According to LDA, the neutral Sᵢ defect in β-HgS [F-43m, #216] (32-atom cell) (remark: doubtful) has a total magnetic moment per cell of 0.243 μ_B and a maximum local spin moment of 0.076 μ_B.
At the vdW-DF-cx level, Si substituting for As (site 1 of 5) in Ga6PAs5 [P3m1] (5% Si) (remark: doubtful) shows a total magnetic moment per cell of 0.441 μ_B and a maximum local spin moment of 0.074 μ_B.
At the RPBE level, the neutral V_{Al} defect in InAlO₃ [P6₃/mmc, #194] (30-atom cell) shows a total magnetic moment per cell of 3 μ_B and a maximum local spin moment of 0.562 μ_B.
According to PBEsol+D3(BJ), the Ca_{Na} defect in double perovskite Cs₂NaLaCl₆ (1 in 4) (remark: doubtful: the moment doesn't fit the electron count, so bands are partly filled on this k-mesh) has a total magnetic moment per cell of 0.508 μ_B and a maximum local spin moment of 0.086 μ_B.
According to PBE, the neutral V_{Rb} defect in cubic RbMgF₃ (35-atom cell) has a total magnetic moment per cell of 1 μ_B and a maximum local spin moment of 0.055 μ_B.
According to r2SCAN, N substituting for O (4-fold site) in InAl3O6 [R3] (16.7% N) has a total magnetic moment per cell of 1 μ_B and a maximum local spin moment of 0.561 μ_B.
According to r2SCAN, the Si_{Sb} defect (site 1 of 4) in Al₃AsSb₂ [P3m1, #156] (1 in 12) (remark: doubtful) has a total magnetic moment per cell of 0.130 μ_B and a maximum local spin moment of 0.020 μ_B.
According to PBE, W substituting for Mo in Mo4GaS8 [F-43m] (1 in 8) has a total magnetic moment per cell of 1.736 μ_B and a maximum local spin moment of 0.166 μ_B.
At the r2SCAN level, the I_{Te} defect in ordered Mg₀.₇₅Zn₀.₂₅Te [P-43m, #215] (1 in 16) (remark: doubtful) shows a total magnetic moment per cell of 0.249 μ_B and a maximum local spin moment of 0.038 μ_B.
According to LDA, Bi substituting for Ge in Cd2SnGeO6 [R3] (1 in 4) (remark: doubtful) has a total magnetic moment per cell of 0.481 μ_B and a maximum local spin moment of 0.078 μ_B.
According to PBE, Ca substituting for Y in YH3O3 [P63] (1 in 4) (remark: doubtful: the moment doesn't fit the electron count, so bands are partly filled on this k-mesh) has a total magnetic moment per cell of 0.534 μ_B and a maximum local spin moment of 0.049 μ_B.
At the vdW-DF-cx level, the As_{S} defect in Li₅CuO₂S [P4/mmm, #123] (1 in 4) (remark: doubtful) shows a total magnetic moment per cell of 0.332 μ_B and a maximum local spin moment of 0.170 μ_B.
According to SCAN, the neutral V_{Al} defect in MnAl₂O₄ spinel [Fd-3m, #227] (28-atom cell) (remark: doubtful) has a total magnetic moment per cell of 0.003 μ_B and a maximum local spin moment of 3.985 μ_B.
At the PBEsol level, the neutral V_{N} defect (site 2 of 3) in ordered Al₀.₈Ga₀.₂N [R-3m, #166] (40-atom cell) (remark: doubtful) shows a total magnetic moment per cell of 0.309 μ_B and a maximum local spin moment of 0.011 μ_B.
According to PBEsol, the neutral V_{Ca} defect in CaTiSiO₅ [C2/c, #15] (32-atom cell) has a total magnetic moment per cell of 2 μ_B and a maximum local spin moment of 0.386 μ_B.
According to PBEsol, the neutral V_{Hf} defect (site 1 of 2) in GeHf₃O₈ [P-4m2, #115] (24-atom cell) has a total magnetic moment per cell of 4 μ_B and a maximum local spin moment of 0.715 μ_B.